First-principles data

clean InSb(110), reaction Al(CH3)3(g) → Al(CH3)2* + CH3* (dissociative adsorption; Al(CH3)2 goes to the Sb atom and CH3 to the In atom) at two bonded surface atoms (bare In and bare Sb), 1.80 nm² cell by r²SCAN+rVV10 → R(Al-Sb) in the transition-state geometry, new bond 2.63 angstrom, R(C-In) in the transition-state geometry, new bond 2.22 angstrom, transition-state interatomic distance of the Al–C bond broken in the reaction 2.91 angstrom, lower bound on the size of the imaginary frequency along the reaction coordinate at the TS 56 1/cm